{"formula": "SiCl2SiCl3 on the Sc/Si-terminated ScSi(010) surface (c < a < b setting)", "xc": "RPBE//rev-vdW-DF2", "remark": "the same calculation in rev-vdW-DF2 missed its lab check; a bond is so stretched that an adsorbate may be little more than its pieces", "ΔE_f (vs. HCl(g), SiH4(g), H2(g)) [eV]": -4.90}
{"formula": "cubic zinc telluride", "case": "Ta incorporated on the Zn sublattice", "xc": "DD-RSH-CAM", "free-to-bound emission linewidth at 300 K (hole capture in charge state 0) [eV]": 0.28}